DFT results

RPBE run on Zr adatom at a close-packed Rh(100) step (remark: the same calculation in r2SCAN+rVV10 missed its lab check on barriers) finished: hopping barrier on the upper terrace = 0.750 eV, hopping barrier along the step's foot = 0.537 eV, barrier for descending the step by a hop, from its upper edge = 1.375 eV, Ehrlich-Schwoebel barrier by a hop (descent saddle less terrace saddle) = 0.842 eV, barrier for descending the step by exchange, from its upper edge = 0.782 eV, Ehrlich-Schwoebel barrier by exchange (descent saddle less terrace saddle) = 0.249 eV
RPBE run on a single Mg adatom at an A step (with a square microfacet) of Ir(111) (remark: the same calculation in r2SCAN+rVV10 missed its lab check on barriers) finished: hopping barrier on the upper terrace = 0.107 eV, hopping barrier along the step's foot = 0.411 eV, barrier for descending the step by a hop, from its upper edge = 0.153 eV, Ehrlich-Schwoebel barrier by a hop (descent saddle less terrace saddle) = 0.145 eV